Simulation summary

Formula, System, Functional, Remark, Internuclear distance of the fluorine-titanium bond [Å], F–Al bond length to the surface [Å], Height z (z = 0 at the top heavy atom of the adsorbate-free surface) [Å]
clean (110) surface of NiAl, "F atom (bonded to Ti, and to Al of the surface; one of 3 alike) of intact adsorbed TiF4, θ = 1.08 nm⁻²", r2SCAN+rVV10, -, 1.98, 1.88, 2.0
OH-terminated amorphous Al₂O₃ (7.2 OH nm⁻²), "F atom (bonded to Ti, and to Al of the surface) of intact adsorbed TiF4, θ = 0.90 nm⁻²", r2SCAN+rVV10, "one small patch, and a learned potential made the glass; the surface is metastable, as it has a lower form; partly dissociated, with a bond stretched by over 18%; a bond of the surface opens", 2.09, 1.79, -0.2